tetragonal CaY₂Pd₃ (P4/mmm, #123) | r²SCAN | shear elastic modulus 30.6 GPa | modulus of elasticity 80.8 GPa | Poisson ratio 0.32 | density ρ 6.87 g cm⁻³ | bulk modulus under hydrostatic loading 74.7 GPa | A^U 0.11
hexagonal HfRh₆Ge₄ (P6̄m2, #187) | r²SCAN | shear elastic modulus 72.6 GPa | modulus of elasticity 195 GPa | Poisson ratio 0.34 | density ρ 10.9 g cm⁻³ | bulk modulus under hydrostatic loading 210 GPa | A^U 0.30
monoclinic TiPd₃Zn (C2/c, #15) | r²SCAN | shear elastic modulus 52.2 GPa | modulus of elasticity 142 GPa | Poisson ratio 0.36 | density ρ 9.80 g cm⁻³ | bulk modulus under hydrostatic loading 172 GPa | A^U 2.1
orthorhombic NbNiRh (Amm2, #38) | r²SCAN | shear elastic modulus 63.5 GPa | modulus of elasticity 174 GPa | Poisson ratio 0.37 | density ρ 10 g cm⁻³ | bulk modulus under hydrostatic loading 227 GPa | A^U 1.9
monoclinic TaV₆Mo₂ (C2/m, #12) | r²SCAN | shear elastic modulus 52.3 GPa | modulus of elasticity 144 GPa | Poisson ratio 0.38 | density ρ 8.72 g cm⁻³ | bulk modulus under hydrostatic loading 196 GPa | A^U 1.0
Ba(H2PO4)2 (Pccn) | r²SCAN | shear elastic modulus 17.9 GPa | modulus of elasticity 46.5 GPa | Poisson ratio 0.30 | density ρ 3.20 g cm⁻³ | bulk modulus under hydrostatic loading 33.7 GPa | A^U 0.88 [experiment: density = 3.21 g/cm³ (orthorhombic, single crystal)]
Al3BC3 (P63/mmc) | r²SCAN | shear elastic modulus 62.4 GPa | modulus of elasticity 166 GPa | Poisson ratio 0.33 | density ρ 2.67 g cm⁻³ | bulk modulus under hydrostatic loading 159 GPa | A^U 3.4 [experiment: Al3BC3 (phase not stated): shear modulus = 64 GPa (ceramic), Young's modulus = 163 GPa (ceramic), density = 2.58 g/cm³ (ceramic), bulk modulus = 123 GPa (ceramic)]
trigonal magnesium phosphide (Mg₃P₂) (P3̄m1, #164) | r²SCAN | shear elastic modulus 30.3 GPa | modulus of elasticity 78.8 GPa | Poisson ratio 0.30 | density ρ 2.30 g cm⁻³ | bulk modulus under hydrostatic loading 65.1 GPa | A^U 2.3 [experiment: Mg3P2 (Ia-3): density = 2.055 g/cm³]
tetragonal ordered Ba₀.₂₅Sr₀.₇₅ (P4/mmm, #123) | r²SCAN | shear elastic modulus 6.8 GPa | modulus of elasticity 16.9 GPa | Poisson ratio 0.24 | density ρ 2.88 g cm⁻³ | bulk modulus under hydrostatic loading 10.8 GPa | A^U 3.1
rhombohedral Mg₂Zr₂Pd₃ (R3m, #160) | r²SCAN | shear elastic modulus 43.9 GPa | modulus of elasticity 116 GPa | Poisson ratio 0.32 | density ρ 6.88 g cm⁻³ | bulk modulus under hydrostatic loading 110 GPa | A^U 0.00
monoclinic Ca₂CuIn₃ (Cm, #8) | r²SCAN | shear elastic modulus 28.8 GPa | modulus of elasticity 72.3 GPa | Poisson ratio 0.26 | density ρ 5.47 g cm⁻³ | bulk modulus under hydrostatic loading 49.0 GPa | A^U 0.29
monoclinic Co₄BP₃ (Pm, #6) | r²SCAN | shear elastic modulus 147 GPa | modulus of elasticity 362 GPa | Poisson ratio 0.23 | density ρ 6.76 g cm⁻³ | bulk modulus under hydrostatic loading 225 GPa | A^U 0.13